With MACE-MPA-0 (machine-learned potential), we obtain for Ni$_{3}$RuSi$_{8}$ [Pm$\bar{3}$m, No. 221] (biaxially strained by +1.6% in the (001) plane) a strain energy per atom of 2.899 meV/atom and an average in-plane stress (tensile positive) of 2.162 GPa.
With MACE-MPA-0 (machine-learned potential), we obtain for ordered Hf$_{0.5}$Zr$_{0.5}$As$_{0.5}$P$_{0.5}$ [P$\bar{6}$m2, No. 187] a volume of 19.2 Å^3/atom.
With PBEsol, we obtain for SnSi$_{13}$ [R3m, No. 160] (remark: doubtful) a c-axis κ$_{lat}$ at 300 K of 16.59 W/m-K.
With r²SCAN-L, we obtain for CoYLa [Immm, No. 71] (remark: doubtful: the average over energy may be far from the value at the Fermi level itself, and can even change the other way) a D(E) averaged from about 0.2 eV below to about 0.2 eV above E$_{F}$ of 0.947 states/eV per atom.
Calculations on CdGa4Bi4Te [R3m] with r2SCAN yield a wavenumber of the lowest-lying optical phonon at the Brillouin zone centre (negative if imaginary) of 22.43 cm-1.
Calculations on Be2STe [I-42d] (+3.6% biaxial strain in the (001) plane) with DD-RSH-CAM yield a calculated minimum direct band gap of 2.973 eV.
Calculations on Al4AsSb3 [P3m1] with PET-OMAD-S (machine-learned potential) yield a volume of 27.5 Å^3/atom.
Calculations on InAlBa$_{2}$O$_{5}$ [Fmm2, No. 42] with r2SCAN (remark: doubtful: the cell and its end members may not have kept one structure) yield a ΔE$_{mix}$ vs. I$\bar{4}$2m Ba$_{2}$In$_{2}$O$_{5}$ and I$\bar{4}$2m Ba$_{2}$Al$_{2}$O$_{5}$ of -9.041 meV/atom.
With PBEsol, we obtain for InHf$_{3}$N [Pm$\bar{3}$m, No. 221] (lattice fixed to that of Ti$_{3}$InN) a calculated E$_{g}$ of 0.00 eV.
With PBEsol, we obtain for CdTiTa [P4/nmm] a wavenumber of the lowest-lying optical phonon at the Brillouin zone centre (negative if imaginary) of 78.97 cm-1, a phonon contribution to the basal-plane electrical resistivity at 300 K of 24.57 μΩ·cm, a c-axis resistivity due to electron-phonon scattering at 300 K of 71.13 μΩ·cm, an electron-phonon coupling constant λ of 0.408 and a 300 K electron mean free path of 5.706 nm.
With r²SCAN+D3(BJ)-ATM, we obtain for ordered Cs$_{0.25}$Rb$_{0.25}$Li$_{0.5}$I [Imm2, No. 44] an average high-frequency dielectric constant of 2.920 and an orientationally averaged refractive index in the long-wavelength limit of 1.709.
Calculations on SnZn3Te4 [P-43m] with HSE06 yield a wavenumber of the lowest-lying optical phonon at the Brillouin zone centre (negative if imaginary) of 36.02 cm-1.